Calculated properties

* Cd3TeS2 [Fdd2]: DFT-HSE06 computed smallest direct band-gap energy Eg,dir 1.67 eV
* In4TeSe3 [P3m1]: DFT-HSE06 computed smallest direct band-gap energy Eg,dir 0.76 eV, computed band gap with SOC 0.68 eV
* Zr2NbO2N3 [Cmcm]: DFT-HSE06 computed smallest direct band-gap energy Eg,dir 2.46 eV, computed band gap with SOC 2.46 eV, D_calc 5.34 g/cm^3, energy relative to the most stable decomposition products 21 meV per atom
* TiSn2O6 [P4_2/mnm]: DFT-HSE06 computed smallest direct band-gap energy Eg,dir 3.54 eV, computed band gap with SOC 3.54 eV